Simulation summary

When the (001) surface plane of vanadium tetraphosphide [C2/c] (10.8 Å film) is calculated with PBEsol+DMFT, the largest paramagnetic-state d-shell local moment at long times is 1.045 μ_B, the largest instantaneous d-shell magnetic moment is 2.108 μ_B and the m*/m_band is 1.960.

Measurements on Mg3Bi2 (amorphous) find an optical gap of 0.42 eV (film, annealed at 200 K, 40.4 at.% Bi, optical absorption). We ran HSE06 on the (0001) surface plane of trimagnesium dibismuthide [R3̄c] (14.3 Å film) and found that its calculated energy band gap is 0.82 eV.